Computed values

PBEsol predicts that P at the Σ7 (321)[-111] symmetric tilt grain boundary in fcc Rh (1.23 solute atoms per nm²) (remark: the same calculation in r2SCAN missed its lab check) has a segregation energy from its most stable site in bulk Rh (negative if bound) (most stable site) of -1.66 eV.